Calculated properties

crystal	space group	case	method	result
CrGaAl2	I4/mmm	neutral Cr-on-Ga antisite, 32-atom cell, from the pure elements	SevenNet-0 (machine-learned potential)	formation energy 0.08 eV
Ni4CuSe8	F-43m	-	rev-vdW-DF2	density of states within about 0.4 eV of the Fermi level 0.625 states/eV per atom